| Formula | Symmetry | Case | Functional | Remark | Change in the relaxed work of separation per Sn atom (its segregation energy from the crystal to the new surface, negative if it embrittles) [eV] | Relative change in the relaxed work of separation (from the pure crystal's) [%] |
|---|---|---|---|---|---|---|
| ruthenium metal (Ru) | P6$_{3}$/mmc, hexagonal | brittle cleavage along a (0001) sheet of Sn solutes occupying Ru lattice sites, Sn coverage 3.95 atoms nm⁻² or 1 per 4 primitive 1×1 cells, no net cell charge, cleavage through a 2.13 Å interlayer gap | PBEsol on rescaled r2SCAN geometries | the same calculation in r2SCAN missed its lab check; may be of another magnetic state | -2.33 | -24.3 |